GeTe2 in Fdd2 by PBEsol+D3(BJ) → theoretical smallest direct gap 0.669 eV
MgHfO3 in Cmcm by hybrid DFT (HSE06) → theoretical smallest direct gap 5.329 eV
Sr3Lu2Ag2O5Se2 in I4/mmm by hybrid DFT (HSE06) → theoretical smallest direct gap 2.187 eV
zincite (ZnO), +1% uniaxial strain along [11-20] by HISS → theoretical smallest direct gap 3.458 eV, energy relative to the unstrained cell 0.515 meV/atom, uniaxial stress, positive in tension 1.413 GPa [lab value: unstrained ZnO (P63mc): band gap = 3.2 eV (bulk)]
ZnSe in P42/mnm by WC → theoretical smallest direct gap 1.284 eV [lab value: ZnSe (zincblende, F-43m): band gap = 2.71 eV (300 K)]
Y3Al2InN6 in C2/m by r2SCAN+D3(BJ)-ATM → theoretical smallest direct gap 1.876 eV
Ga3BP4 in R3m, -2% uniaxial strain along [0001] by hybrid DFT (HSE06) → theoretical smallest direct gap 1.505 eV
SrGeF6 in Fm-3m, -2.4% biaxial strain in the (111) plane by DD-r2SCANH+SOC → theoretical smallest direct gap 13.45 eV
Fr2AgBiBr2Cl4 in I4/mmm by HISS → theoretical smallest direct gap 4.083 eV
SrPbF6 in R-3, +6.75% shear strain between [1-100] and [11-20] by hybrid DFT (HSE06) → theoretical smallest direct gap 6.043 eV
Pt2SSe in P-4m2, -2% uniaxial strain along [110] by DFT (r2SCAN) → theoretical smallest direct gap 0.429 eV
In2BP3 in I-4m2, +1.5% uniaxial strain along [001] by AM05 → theoretical smallest direct gap 0.413 eV
ordered Zn0.5Cd0.5P2 in Pc, +1.5% shear strain between [010] and [001] by hybrid DFT (HSE06) → theoretical smallest direct gap 2.478 eV
ordered Si0.4375Ge0.5625 in P3m1, +1.6% uniaxial strain along [0001] by hybrid DFT (HSE06) → theoretical smallest direct gap 1.038 eV, energy relative to the unstrained cell 3.249 meV/atom, uniaxial stress, positive in tension 2.985 GPa
ordered MgHf0.5Zr0.5N2 in P2/m, +3.6% biaxial strain in the (010) plane by hybrid DFT (HSE06) → theoretical smallest direct gap 1.972 eV
B1 MgO, +2.25% uniaxial strain along [111], other dimensions held by DD-RSH-CAM → theoretical smallest direct gap 8.151 eV [lab value: unstrained MgO (magnesia, Fm-3m): band gap = 7.8 eV]